MnSe2 (space group P-3m1) by r²SCAN+rVV10 → exfoliation energy 21.0 meV/Å², exfoliation energy 78 meV/atom, layer work function 5.22 eV, layer net moment 3 μB per formula unit
ZrO$_2$ (space group P4$_2$/nmc, no. 137), Sc on the Zr site, under the most favorable growth conditions for the defect by r²SCAN with HSE06 band edges → formation energy with Fermi level in mid gap 0.03 eV
(31$\bar{1}$)-oriented SrGa$_4$O$_7$ surface (space group C2/c, no. 15), top layer O, then GaO by r2SCAN → surface energy 1.12 J/m²
tetragonal V$_2$O(PO$_4$), (110) face, top layer half a layer of V$_2$O$_4$, then OP, V$_2$O$_4$ and OP by r2SCAN → moment within spheres of topmost atoms (V) 1.80 μB
(100)-oriented K$_3$HSe$_2$O$_8$ surface (space group C2/c, no. 15), top layer K, then 2 O by r2SCAN → outer atoms move out from slab middle (K) -0.24 Å
ZnGa4As4S (space group R3m), Eu on Zn's site, in the growth that favours it most by r²SCAN with HSE06 band edges → formation energy with Fermi level in mid gap 1.27 eV
Cs$_4$Mg$_3$H$_{10}$ (space group Cmce, no. 64), Tb on the Mg site, at (0, 0.12, 0.84), Wyckoff 8f, μ$_i$ from equilibrium with the crystal's decomposition phases by r²SCAN with HSE06 band edges → formation energy with Fermi level in mid gap 0.72 eV
ZnSeO$_3$ (space group Pnma, no. 62), Pm on the Zn site by r²SCAN with HSE06 band edges (remark: 4f levels left out) → transition level above valence band (+1/-1) 3.21 eV, transition level below conduction band (+1/-1) 1.97 eV